Nb3Ni2Os7 (P4/mmm, No. 123) / r2SCAN / mass density 16.71 g/cc / cohesion energy 7.26 eV/atom / density of states at the Fermi level 0.86 per eV per atom